Calculated properties

compound, system, method, remark, isotropic component of the germanium-73 hyperfine tensor [MHz], ⁷³Ge axial hyperfine parameter b (defined by A∥ = a + 2b) [MHz]
alpha-germanium, "substitutional Fe atom, at the measured lattice, charge -2, spin 2, about D2d symmetry, nucleus: Ge with 4 Ge at 2.43 to 2.46 Å, 4.01 Å from the atom with the most spin, mean of 4 alike", HSE06, the isotropic part lacks core polarization, -1.71, -0.07
rutile germanium dioxide, "complex formed by an O vacancy and an Al atom occupying a Ge lattice site, charge 0, spin 1/2, about C2v symmetry, nucleus: Ge with 6 O at 1.86 to 1.93 Å, 3.41 Å from the atom with the most spin", PBEsol on HSE06 geometries, this charge is never the stable one; the isotropic part lacks core polarization, -45.9, -1.41
zincblende SiGe, "Cr atom occupying a Si lattice site, an ordered alloy, charge -1, spin 3/2, about C3v symmetry, nucleus: Ge with 3 Si at 2.36 to 2.37 Å and 1 Cr at 2.45 Å, 2.45 Å from the atom with the most spin", DD-PBE0 on HSE06 geometries, may be spin-contaminated; the isotropic part lacks core polarization, 14.1, 0.06